Computed values

PBEsol predicts that ordered TaSn0.5Si1.5C3 in P1 has a density of states within about 0.4 eV of the Fermi level of 0.304 states/eV per atom.

MACE-MPA-0 (machine-learned potential) gives ordered Mg0.5Hg0.5S0.25Se0.75 in P3m1 a bulk modulus of 42 GPa.

OFR2 gives Na2YLaO4 in P2/m a volume of 14.6 Å³/atom.

r²SCAN gives Zr2CrAg in P4/mmm (on the lattice of Zr2MoAg) a density of states within about 0.2 eV of the Fermi level of 0.986 states/eV per atom and a mean Fermi velocity of 3.123 10⁵ m/s.